Calculated properties

formula	case	functional	remark	frozen-atom removal energy (to take neutral OH far away with every atom frozen) [eV]
fluorinated monoclinic HfO2(001), with 7.6 bridging F per nm², then modified (added HF: 0.9 per nm²)	recoil ejection of OH from the surface, center-of-mass impulse on OH along the outward normal, with its O atom 0.96 Å below the highest atom and 2 O-Hf bonds to the substrate, cell area 1.06 nm², T = 0 K	PBEsol on r2SCAN geometries	not checked against measurements	6.68